## reaction W((CH3)3CN)(N(CH3)2)2* → W(N(CH3)2)2* + (CH3)3CN* on Si-terminated tetragonal WSi2(112)
r²SCAN+rVV10//rev-vdW-DF2 results
remark: this method puts whole depositions too far uphill
reaction energy (each species adsorbed separately): -0.33 eV

## H-terminated Si(110) except at the reaction site, reaction I* + H* → HI(g) (recombinative desorption) at two top atoms that surface each other across a trough (Si-I and Si-H), slab model with a 1.25 nm² lateral cell
r²SCAN+rVV10 results
remark: not checked against measurements
reaction energy (to the separated products): 3.17 eV

## step in which adsorbed N2H4 and adsorbed Cl react to give adsorbed NH2NH and adsorbed HCl on Ni(111)
r²SCAN+rVV10//rev-vdW-DF2 results
remark: not checked against measurements
reaction energy (each species adsorbed separately): 1.33 eV

## reaction H2* → 2 H* on Ni-terminated δ-Ni2Si(100) (axes b < a < c)
RPBE//rev-vdW-DF2 results
remark: not checked against measurements
reaction energy (each species adsorbed separately): 0.01 eV

## formation of SiCl3* and iPr-amd* from SiCl3N(C(CH3)(NCH(CH3)2))(CH(CH3)2)* on the CoSi(100) surface terminated by Co and Si atoms, iPr-amd: N,N'-diisopropylacetamidinate
rev-vdW-DF2 results
remark: not checked against measurements; a lower, chelated state may have been missed
reaction energy (each species adsorbed separately): -2.05 eV

## the reaction HCOOH* → CHOH* + O* on Ru(0001) precovered with 9.8 CO per nm², 1.02 nm² cell
RPBE//rev-vdW-DF2 results
remark: not checked against measurements
reaction energy (each species adsorbed separately): 0.52 eV

## *SiI2OCH3 → *SiIOCH3 + *I on NbSi2(10-12) (Si-terminated)
RPBE//rev-vdW-DF2 results
remark: not checked against measurements; the surface itself rearranges
reaction energy (each species adsorbed separately): -0.24 eV

## amorphous SiO2 dried to 1.4 free OH per nm², with strained Si atoms exposed, reaction MoOCl4 → MoOCl3* + Cl*, 1.45 nm² of surface per supercell
ωB97M-V//r²SCAN+rVV10 results
remark: not checked against measurements; one patch of a glass that a learned potential made; the slab has a lower form
reaction energy (from the separated reactants to the adsorbed products): -3.06 eV

## a-Al2O3 with an OH site density of 7.2 sites/nm², reaction O-H* + MoOF4 → O-MoOF3* + HF at a full inhibitor layer of aniline (bound by aniline + OH* → C6H6N* + H2O; 4.5 per nm²), less one molecule per cell,, 1.11 nm² of surface per supercell
HSE06-D3(BJ)//r²SCAN+rVV10 results
remark: not checked against measurements; one patch of a glass that a learned potential made; other bonds change too; the slab has a lower form
reaction energy (from the separated reactants to the separated products): -0.31 eV

## step in which adsorbed MoHCl4 and adsorbed H react to give adsorbed MoCl4 and adsorbed H2 on Mo(110)
optB88-vdW//rev-vdW-DF2 results
remark: this method puts whole depositions too far uphill
reaction energy (each species adsorbed separately): -0.14 eV

## clean cobalt (0001) surface, reaction AlMe2(OiPr) → AlCH3* + CH3* + C3H7O* (in which further bonds part too; AlMe2(OiPr) = isopropoxodimethylaluminium), 0.84 nm² of surface per supercell
rev-vdW-DF2//r²SCAN+rVV10 results
remark: not checked against measurements; other bonds change too
reaction energy (from the separated reactants to the adsorbed products): -1.71 eV

## CH3NH* → CH2NH* + H* on the N-terminated ε-TaN(10-11) surface
RPBE//rev-vdW-DF2 results
remark: not checked against measurements
reaction energy (each species adsorbed separately): -0.58 eV

## CCHCHCHCHC* → CCHCHCHCC* + H* on Ir(111)
RPBE//rev-vdW-DF2 results
remark: not checked against measurements
reaction energy (each species adsorbed separately): 0.12 eV

## fluorinated bixbyite Y2O3(111) slab with a bridging F surface density of 3.1 nm⁻², etch step HBr(g) → Br (on 3 Y) + H (on 1 O) (HBr splitting its H-Br bond, starting over Y and O), simulation box with 1.94 nm² in-plane area
RPBE//r²SCAN+rVV10 results
remark: not checked against measurements
reaction energy (from the separated reactants to the product): -2.08 eV

## reaction CO* → C* + O* on Al/Ni-terminated NiAl(110) precovered with 4.3 CO per nm², slab area 0.94 × 10⁻¹⁴ cm² per cell
RPBE//rev-vdW-DF2 results
remark: not checked against measurements
reaction energy (each species adsorbed separately): 0.13 eV

## HCN* → CH* + N* on Rh(111)
RPBE//rev-vdW-DF2 results
remark: not checked against measurements
reaction energy (each species adsorbed separately): -0.63 eV

## *CHCHC → *CCHC + *H on Al3Ta(110) (Al-terminated)
rev-vdW-DF2 results
remark: not checked against measurements
reaction energy (each species adsorbed separately): 0.71 eV

## amorphous HfO2 with 6.7 OH per nm², reaction O-H* + Hf(MeCp)2Me(OMe) → O-Hf(MeCp)2Me* + MeOH (Hf(MeCp)2Me(OMe) = methoxo(methyl)bis(methylcyclopentadienyl)hafnium) at a full inhibitor layer of acetic acid (bound by AcOH + OH* → C2H3O2* + H2O; 6.7 per nm²), less one molecule per cell,, 1.19 nm² cell
optB88-vdW//r²SCAN+rVV10 results
remark: not checked against measurements; a surface atom is drawn up, over an unknown barrier; one patch of a glass that a learned potential made
reaction energy (from the separated reactants to the adsorbed products): -0.06 eV

## reaction ZrI4* + SiH3* → ZrI3* + SiH3I* on Si-terminated ZrSi2(021) (axes c < a < b)
RPBE//rev-vdW-DF2 results
remark: this method puts whole depositions too far uphill
reaction energy (each species adsorbed separately): 0.89 eV

## surface reaction AlBr2I_ads → AlBr2_ads + I_ads on Al3Sc(111), Al/Sc termination
rev-vdW-DF2 results
remark: this method puts whole depositions too far uphill
reaction energy (each species adsorbed separately): -0.15 eV

## reaction cyclo[CH2CH2CHCHCH]* → CpH* + H* on Si-terminated MnP-type RhSi(011) (axes b < a < c)
optB88-vdW//rev-vdW-DF2 results
remark: not checked against measurements
reaction energy (each species adsorbed separately): -0.11 eV

## a-Si3N4 surface model with 4.3 NH2 sites and 4.3 NH sites per nm², etch step (*N)SiF3 + H2O(g) → *NH + SiF3(OH)(g) (H2O breaking the last Si-N back bond; once the site has reacted with 2 HF; the site also has a dative bond to *NH2), initial d(Si–F) = 1.61, 1.61 and 1.63 Å, d(Si–N) = 1.73 and 2.15 Å at the reacting Si, 1.73 Å bond cleaved, 1.16 nm² supercell
r²SCAN+rVV10 results
remark: not checked against measurements; its edge-sharing tetrahedra may be unusually reactive; one patch of a glass that a learned potential made; one site of one small amorphous model; the surface is metastable, as it has a lower form
reaction energy (from the separated reactants to the separated products): -0.15 eV
reaction energy (from the separated reactants to the adsorbed products, before desorption): -0.82 eV
desorption energy of the gaseous product: 0.68 eV

## CH3CH2CH* ⟶ CH3CH2C* + H* at the Si-terminated (011) facet of IrSi (lattice constants b < a < c)
rev-vdW-DF2 results
remark: not checked against measurements
reaction energy (each species adsorbed separately): 0.54 eV

## otherwise clean Ge(001)-(2×1) surface, reaction BH* → B* + H* (decomposition of an adsorbed fragment; the group's H moves to a surface Ge atom that is two bonds from its site) bridging the two atoms of one dimer (Ge and Ge), slab model with a 2.56 nm² lateral cell
r²SCAN+rVV10 results
remark: not checked against measurements
reaction energy: 0.35 eV

## Al(CH3)2ClF* → Al(CH3)ClF* + CH3* on Al-terminated RuAl(100)
optB88-vdW//rev-vdW-DF2 results
remark: this method puts whole depositions too far uphill
reaction energy (each species adsorbed separately): -0.07 eV

## SiHI3* → SiHI2* + I* on the Si-terminated (10-11) surface of hexagonal MoSi2
r²SCAN+rVV10//rev-vdW-DF2 results
remark: not checked against measurements; the surface itself rearranges; an adsorbate has partly split
reaction energy (each species adsorbed separately): -1.79 eV

## TiN(111), with a full layer of O in the places of the next N, and H on one O in three, carrying the product of Mo(CO)6 → Mo(CO)5* + CO, reaction Mo(CO)5* + H2 → Mo(CO)5(H2) (which leaves the surface), 0.93 nm² of surface per supercell
r²SCAN+rVV10 results
remark: not checked against measurements; a structure isn't fully relaxed; the precursor's own reaction is doubtful
reaction energy (from the separated reactants to the separated products): 0.78 eV
desorption energy of the gaseous product: 0.64 eV

## elementary step AlCl2I* → AlClI* + Cl* at the Al/Rh-terminated (110) surface of RhAl
rev-vdW-DF2 results
remark: this method puts whole depositions too far uphill; a pose with a barely broken bond is lower
reaction energy (each species adsorbed separately): 0.03 eV

## reaction Ni(CH3C(O)CHC(CH2)O)(acac)* → Ni(acac)* + CH3C(O)CHC(CH2)O* on Si-terminated NiSi2(111), acac: acetylacetonate
rev-vdW-DF2 results
remark: this method puts whole depositions too far uphill
reaction energy (each species adsorbed separately): -0.68 eV

## clean tungsten (110) surface, reaction Si2Cl6 → Si(SiCl3)Cl2* + Cl* at a full inhibitor layer of aniline (bound by aniline → C6H6N* + ½ H2; 2.0 per nm²), 1.48 nm² of surface per supercell
r²SCAN+rVV10 results
remark: not checked against measurements; other bonds change too
reaction energy (from the separated reactants to the adsorbed products): -2.54 eV

## Al(CH2CHCH2)(C2H5)2(ads) → Al(C2H5)2(ads) + CH2CHCH2(ads) on mixed-terminated (Al/Ir) IrAl(110)
RPBE//rev-vdW-DF2 results
remark: this method puts whole depositions too far uphill
reaction energy (each species adsorbed separately): -0.62 eV

## Al(CH3)2* → Al(CH3)* + CH3* on Cu(111)
r²SCAN+rVV10//rev-vdW-DF2 results
remark: this method puts whole depositions too far uphill
reaction energy (each species adsorbed separately): 0.10 eV